Computed values

According to r²SCAN, BHf5Si3 (11-22) in P63/mcm has a surface energy of 2.14 J/m2.
According to r²SCAN, the (312) surface of Zr2Ag2Al in P4/mbm (remark: perhaps lowered by a distortion) has a surface energy of 1.42 J/m2.
According to r²SCAN, B5Ni6 (111) in C2/c (no spin) has a surface energy of 2.14 J/m2.
According to r²SCAN, HoLi2Te4Y (31-1) in P2/m has a surface energy of 0.34 J/m2.
At the GGA-PBEsol level, the (101) surface of Ba2Bi in I4/mmm shows a surface energy of 0.44 J/m2.
At the r²SCAN level, the (100) surface of CaHgMo2O8 in I-4 shows a surface energy of 0.80 J/m2.
According to r²SCAN, N3Nb2 (100) in P-4m2 has a surface energy of 1.73 J/m2.
According to r2SCAN+rVV10, ordered IrTe1.5Se1.5 (010) in Pmn21 has a surface energy of 0.86 J/m2.
At the r2SCAN+rVV10 level, the (001) surface of GeSeS in P21/c shows a surface energy of 0.10 J/m2.
At the r2SCAN+rVV10 level, ordered MgSe0.75S0.25 (210) in Pm-3m shows a surface energy of 0.74 J/m2.
At the r²SCAN level, the (111) surface of cubic Zr2C in Fd-3m shows a surface energy of 2.25 J/m2.
According to r²SCAN, Cd15Ge8P32Si8Sn (112) in P-4 (remark: may be polar) has a surface energy of 0.73 J/m2.